Calculated properties

Task: estimate the r2SCAN ΔSCF on r2SCAN+rVV10 geometries result for an O atom (in C4H10AlO; bonded to C and Al; accepting an H bond from N) of the adsorbed product of the step N-H* + AlMe2(OiPr) → N-AlMe(OiPr)* + CH4 on α-cristobalite SiO2(101) with 4.9 NH2 per nm² (coverage 0.61 per nm²) (remark: not checked against measurements; one of several forms of this termination; the surface is metastable, as it has a lower form; the product may have lower forms).
Answer: O 1s binding energy shift relative to O bonded to C and Al in gas-phase AlMe2(OiPr) -1.74 eV, initial-state part of the O 1s shift (relative to O bonded to C and Al in gaseous AlMe2(OiPr)) -1.09 eV and final-state (screening) part of the O 1s shift (relative to O bonded to C and Al in gaseous AlMe2(OiPr)) -0.65 eV

Q: What does PBEsol ΔSCF on r2SCAN+rVV10 geometries give for a surface N atom (bonded to 2 H, and to C of the adsorbate; donating an H bond to O; 1.7 Å above the adsorbate-free surface's top heavy atom) beside reacted CoCp(CO)2 (turned into C7H7CoNO2 (with NH2 from the slab, on Hf)) on aminated m-HfO₂(001) with 3.8 bridging NH₂/nm² and 3.8 bridging OH/nm² (surface coverage 0.95 nm⁻²) (remark: its lab check passed, but had no case like this; the surface is metastable, as it has a lower form; other products may be lower; less sure, as electrons probably drifted into a level that the hole pulls down)?
A: The N 1s binding energy (referenced to the vacuum level of the adsorbate-free surface, calibrated to one measured line) is 404.31 eV.

Q: What does HSE06 (partly with r2SCAN force constants) + T-matrix give for interstitial magnesium (Mgᵢ) in diamond (C) (in the q = -2 charge state) (remark: not checked against measurements; from a small supercell, whose images affect the defect strongly)?
A: The lowest resonance frequency in phonon scattering from the phase shifts, including broad resonances is 8.1 THz.

Task: estimate the r2SCAN on HSE06 geometries result for cobalt replacing titanium (CoTi) in rutile (TiO₂) (charge -2, spin 3/2, about D2h symmetry, nucleus: O with 2 Ti at 1.87 to 1.88 Å and 1 Co at 2.05 Å, 2.05 Å from the atom with the most spin, mean of 2 alike) (remark: in a test radical the isotropic part was over 25% off the all-electron value).
Answer: ¹⁷O isotropic hyperfine coupling constant -14.1 MHz and ¹⁷O dipolar hyperfine coupling T (A∥ = a_iso + 2T) -1.33 MHz

Task: estimate the transition-state theory on RPBE with PBEsol's prefactor result for an isolated Ag adatom on Ru(10-10) (remark: the same calculation in r2SCAN+rVV10 missed its lab check on barriers; the program warned about an electronic state; the slab's magnetism may be an artefact; only a scale, as the barrier is under 3 kT).
Answer: hopping rate per path in the easiest direction at 250 °C 2.3e+11 s⁻¹ and hopping rate per path in the easiest direction at 400 °C 4.2e+11 s⁻¹

Q: What does PBEsol on r2SCAN geometries give for interstitially incorporated Ge in amorphous WSi₂ (optimized from starting points in the largest free-volume pockets, avg. over sites) (remark: the same calculation in r2SCAN missed its lab check; a learned potential made the glass; other atoms move most in some hops; single hops understate the barrier to diffusion)?
A: The lowest single-hop migration barrier is 0.80 eV and the E_sol at the saddle point of the easiest hop, referenced to bulk Ge is 1.69 eV.

Task: estimate the G0W0@ωB97X-D3(BJ)//ωB97X-D3(BJ) result for gaseous Y(NH2)2 (name: diamidoyttrium) (remark: not checked against measurements).
Answer: binding energy of occupied level 7, counted from the highest, with levels of like energy grouped 25.0 eV and binding energy of occupied level 8, counted from the highest, with levels of like energy grouped 32.3 eV

Task: estimate the r2SCAN-D4//ωB97X-D3(BJ) result for the gas-phase ligand exchange Co(Me-amd)2 + BH3 → CoH(Me-amd) + BH2N(C(CH3)(NCH3))(CH3) (Me-amd: N,N'-dimethylacetamidinate) (remark: not checked against measurements; a far lower saddle may exist).
Answer: transition-state enthalpy (298 K, quartet, step 2 of 2) relative to infinitely separated reactants -80.4 kJ/mol

Task: estimate the HSE06 on r2SCAN geometries result for an O atom (bonded to 1 In and 2 Ga; 3.36 Å from the defect) at interstitial H (charge +1; as a hydroxyl; nearest metals In at 2.4 Å, In at 2.4 Å, In at 2.7 Å, Ga at 2.7 Å and Ga at 2.9 Å) in non-crystalline In-Ga oxide of metal composition In:Ga = 2:1 (remark: such values missed their lab check; a learned potential made the glass).
Answer: ¹⁷O quadrupole coupling C_Q (eQV_zz/h) 5.74 MHz

Task: estimate the HSE06 result for an O vacancy decorated with SH near the interface of amorphous SiO₂ on amorphous InGaZnO₄ (at a depth of 0.8 Å in amorphous InGaZnO₄ from interface 1) (remark: one site in one model; the passivant doesn't stay bonded at the defect; this method missed its lab check).
Answer: isotropic S-33 hyperfine coupling constant of the atom with the largest spin density, charge state +4 1.5 MHz

Task: estimate the transition-state theory with Eckart tunneling on PW6B95-D3(BJ)//ωB97X-D3(BJ) result for NbBr₅ + SiH₂I₂ → NbBr₄I + SiH₂BrI (gas-phase ligand exchange) (remark: not checked against measurements).
Answer: log10 of the high-pressure-limit rate constant (cm³ molecule⁻¹ s⁻¹) at 100 °C -22.9, log10 of the high-pressure-limit rate constant (cm³ molecule⁻¹ s⁻¹) at 200 °C -21.5, log10 of the high-pressure-limit rate constant (cm³ molecule⁻¹ s⁻¹) at 300 °C -20.5 and log10 of the high-pressure-limit rate constant (cm³ molecule⁻¹ s⁻¹) at 400 °C -19.8

Q: What does HSE06 ΔSCF on r2SCAN+rVV10 geometries give for a surface C atom (bonded to 3 Si, and to C of the adsorbate; level with the adsorbate-free surface's top heavy atom) beside reacted InMe3 (split into CH3In (on C and Si), CH3 (on Si) and CH3 (on C)) on adsorbate-free 4H-SiC(11-20) surface (surface coverage 0.93 nm⁻²) (remark: its lab check passed, but had no case like this; other products may be lower)?
A: The C 1s binding energy (referenced to the vacuum level of the adsorbate-free surface, calibrated to one measured line) is 288.23 eV and the C 1s relative binding energy (substrate line set to zero) is 0.33 eV.

Q: What does HSE06 give for the antimony–zinc complex (SbSn–ZnSn) in cassiterite (SnO₂) (charge +1, spin 1, about C1 symmetry, nucleus: Sn with 6 O at 2.00 to 2.14 Å, 2.14 Å from the atom with the most spin) (remark: the isotropic part lacks core polarization)?
A: The tin-119 hyperfine tensor eigenvalue with the smallest absolute value is 68.1 MHz, the A(¹¹⁹Sn) principal value (middle in magnitude) is 69.8 MHz and the principal ¹¹⁹Sn hyperfine coupling constant of largest magnitude is 76.9 MHz.

Task: estimate the rev-vdW-DF2 result for the band of the symmetric N-H stretch of NH2 bonded to Hf (the higher in wavenumber of 2 such; one mode per cell) at the reacting site after the step N-H* + N-Hf(NH2)3* → (N)2Hf(NH2)2* + NH3 (earlier: HfCl4 binds at N-H and loses Cl as HCl, then NH3 replaces the grafted group's Cl with NH2, releasing HCl (three times)) on (0001) surface of β-Si₃N₄ bearing 6.0 NH₂ and 6.0 NH per square nanometer (in-plane cell area of 1.5 nm²) (remark: such values missed their lab check in r2SCAN+rVV10; the product may have lower forms).
Answer: harmonic vibrational wavenumber ν̃ 3398 cm^-1

Task: estimate the HSE06 result for V_O + N near the interface of a-Al₂O₃ on a-InGaZnO₄ (at a depth of 0.7 Å in amorphous InGaZnO₄ from interface 2) (remark: one site in one model; shallow levels aren't counted; the passivant doesn't stay bonded at the defect; includes a wider rearrangement of the stack; a more oxidized form may be more stable; its depth differs with its charge).
Answer: thermodynamically stable charge state with EF at the valence band maximum of amorphous InGaZnO₄ 5 e

Task: estimate the HSE06 on r2SCAN+rVV10 geometries result for polar orthorhombic Hf₀.₂₅Zr₀.₇₅O₂ (space group 29) with cation-site Sc at 12.5% and compensating O vacancies on 3.12% of the O sublattice (no applied stress, Zr₂₁Hf₇Sc₄O₆₂ quasirandom supercell (one configuration), homogeneous reversal via polar-spacer layer interchange).
Answer: calculated bandgap energy (at the transition state) 5.36 eV

Q: What does LDA give for polar orthorhombic (Pca21) ZrO2 with Na on 6.25% of the cation sites and compensating vacancies on 4.69% of the O sites (stress-free, one quasi-random Zr30Na2O61 cell, single domain, axis 1 the long one and 3 along the polarization as counted from fluorite) (remark: not checked against measurements)?
A: The stiffness tensor element c44 is 68 GPa, the stiffness tensor element c55 is 69 GPa and the stiffness tensor element c66 is 94 GPa.

Q: What does HSE06 give for germanium replacing aluminum (GeAl) in Al₄Sb₃As in P-43m, #215 (ordered alloy)?
A: The closest germanium–antimony distance, charge state -1 is 2.73 angstrom and the Δr(Ge) from the lattice site, q = -1 is 0.09 angstrom.

Q: What does r2SCAN with HSE06 band edges give for iridium replacing titanium (IrTi) in cubic SrTiO₃ in Pm-3m, #221 (remark: a charge may not be stable)?
A: The zero-phonon transition energy for electron capture by the q = +2 defect is 1.70 eV, the Franck-Condon shift dFC for capture of an electron by a center of charge +2 is 0.67 eV, the ⟨ħω⟩ (e⁻ capture, initial q = +2) is 78 meV, the Huang–Rhys factor (lower bound) for electron capture in the +2 charge state is 8.5, the classical barrier for electron capture by multiphonon emission at a center of charge +2 is 0.41 eV and the PL band width W(300 K) for electron capture by the +2 state is 0.56 eV.

Q: What does rev-vdW-DF2//r2SCAN+rVV10 give for the reaction Ga* + NH3(g) → Ga(NH3)* at a top Ga atom (originally bonded to 5 F) on amorphous GaF₃ (surface area of 1.39 nm² per cell) (remark: not checked against measurements; one site of one small amorphous model)?
A: The ΔE of ligand uptake is -1.48 eV.

Q: What does G₀W₀@r2SCAN + r2SCAN relaxation energies give for silver replacing silicon (AgSi) in HfSiO₄ in I4₁/amd, #141 (remark: less sure for a partly filled d or f shell; the host's gap may be too narrow; not converged with the cell's size; not checked against measurements)?
A: The charge-state transition level (+/0) referenced to the VBM is 1.34 eV, the charge-state transition level (0/−) referenced to the VBM is 2.26 eV, the charge-state transition level (−/2−) referenced to the VBM is 3.41 eV and the charge-state transition level (2−/3−) referenced to the VBM is 4.62 eV.

Q: What does harmonic transition-state theory on optB88-vdW//rev-vdW-DF2 give for the reaction Pt(CH3)3(Cp)* → Pt(CH3)3* + (Cp)* on Si-terminated PtSi(011) (axes b < a < c) precovered with 2.5 H per nm² (in-plane cell area 1.58 nm²) (remark: the same calculation in rev-vdW-DF2 missed its lab check on clean surfaces' barriers; the path may rise further; only an estimate, as no saddle converged; may be too fast, as any rise to the separated fragments isn't counted)?
A: The 200 °C forward rate constant, log10(k/s⁻¹) is 10.2, the 300 °C forward rate constant, log10(k/s⁻¹) is 10.6 and the 400 °C forward rate constant, log10(k/s⁻¹) is 10.9.

Q: What does harmonic transition-state theory on optB88-vdW//rev-vdW-DF2 give for the reaction AlH(CH3)2* → Al(CH3)2* + H* on Al-terminated γ-TiAl(110) precovered with 3.7 CH3CH(CH3)O per nm² (in-plane cell area 1.37 nm²) (remark: the same calculation in rev-vdW-DF2 missed its lab check on clean surfaces' barriers; an adsorbed state may be short-lived; the layer rearranges into a higher form than its reference, and a lower one may exist; the search may have missed a lower arrangement of the layer; the barrier may be far too high, as the top wasn't joined to the reactant; no saddle, as the path falls straight to the products; further bonds break past the saddle)?
A: The 200 °C forward rate constant, log10(k/s⁻¹) is 5.6, the 300 °C forward rate constant, log10(k/s⁻¹) is 6.8 and the 400 °C forward rate constant, log10(k/s⁻¹) is 7.7.

Q: What does HSE06 on r2SCAN geometries give for a Zn atom (bonded to 4 O at 1.88 to 2.03 Å) in amorphous multicomponent oxide with In, Ga and Zn cations in a mole ratio of 2:3:1 (melt-quench model no. 7, without defects) (remark: such values missed their lab check; a learned potential made the glass)?
A: The C_Q (e²qQ/h) of ⁶⁷Zn is -22.1 MHz.

Task: estimate the r2SCAN+rVV10 result for a C atom (in C11H19O2; bonded to 3 H and C; one of 6 alike) of reacted 2,2,6,6-tetramethyl-3,5-heptanedione (enol) (split into C11H19O2 (on Mo) and H (on O)) on p(2×1)-O/Mo(110) (0.5 ML, threefold hollow) (surface coverage 0.55 nm⁻²) (remark: other products may be lower).
Answer: interatomic distance between bonded C and H atoms 1.09 angstrom, bond length d(C-C) 1.54 angstrom and Δz above the uppermost heavy atom of the adsorbate-free surface 3.2 angstrom

Task: estimate the r2SCAN on a learned potential's geometries result for one helium atom introduced into the amorphous WN structure (mean of the model structures) (remark: a learned potential made the glass; too high, as those sites weren't relaxed in DFT).
Answer: median of the other sites' energies referenced to the most stable site 2.55 eV

Task: estimate the PBEsol on r2SCAN geometries result for interstitially incorporated Hf in amorphous W₅₀Si₂₀N₃₀ (optimized from starting points in the largest free-volume pockets, avg. over sites) (remark: the same calculation in r2SCAN missed its lab check; a learned potential made the glass; other atoms move most in some hops; some hops end in hardly any well; the glass settled further at some sites; some hops don't start from their lowest state; single hops understate the barrier to diffusion).
Answer: lowest single-hop migration barrier 1.79 eV and E_sol at the saddle point of the easiest hop, referenced to bulk Hf -0.07 eV

Task: estimate the r2SCAN+rVV10 on rescaled r2SCAN geometries result for one F atom captured by the N monovacancy in VN in P-6m2, #187 (6 V and 8 N around the fluorine atom) (remark: not checked against measurements).
Answer: interstitial F–vacancy binding energy without zero-point correction (positive = attractive) 5.70 eV and trapping energy of interstitial fluorine at the vacancy (positive if trapping is favourable, including r2SCAN zero-point energy) 5.75 eV

Task: estimate the PBEsol ΔSCF on r2SCAN+rVV10 geometries result for a C atom (in C2H6N; bonded to 3 H and N; one of 2 alike) of reacted HfCp(NMe2)3 (split into C9H17FHfN2 (with F from the slab, with no bond to the surface) and C2H6N (on Si)) on Si(100)-(2×1) with the dangling bond of every dimer atom saturated by one F (surface coverage 0.85 nm⁻²) (remark: its lab check passed, but had no case like this; other products may be lower).
Answer: C 1s binding energy (referenced to the vacuum level of the adsorbate-free surface, calibrated to one measured line) 291.06 eV

Q: What does r2SCAN+rVV10 give for an m-Hf₀.₅Zr₀.₅O₂ (110) slab in vacuum (P21/c, 8 cation layers) (alternating Hf and Zr planes, 1 O adsorbed as peroxide on each surface per 38 Å² cell) (remark: not checked against measurements; the k-mesh can miss a band edge)?
A: The higher of the two faces' vacuum levels minus the valence band edge energy is 6.31 eV, the ionization potential (IP) at the face with the lower vacuum level is 6.22 eV, the electron affinity (EA) at the higher-vacuum-level face is 2.59 eV, the E_vac − E_CBM on the side where the vacuum level is lower is 2.50 eV and the calculated bandgap energy (counting any surface states) is 3.72 eV.

Q: What does rev-vdW-DF2 give for Pt(CH₃)₂(CO)₂/Pt(111)?
A: The shortest Pt-Pt bond length at the adsorbate/surface interface is 2.68 angstrom, the d(C_ads–Pt_surf), shortest is 2.00 angstrom, the d_max(Pt-C) within the adsorbate is 2.11 angstrom and the adsorbate C–O bond length is 1.17 angstrom.

Q: What does BEEF-vdW on rev-vdW-DF2 geometries give for an ordered monolayer of the thiol C12H23F3S (R-SH → RS* + ½ H2, R = 12,12,12-trifluorododecyl) on bare Ni(111) (remark: this kind of calculation missed its lab check)?
A: The SAM packing density with the lowest energy per adsorbate (3.21 vs 3.85 vs 4.81) is 3.21 molecules/nm².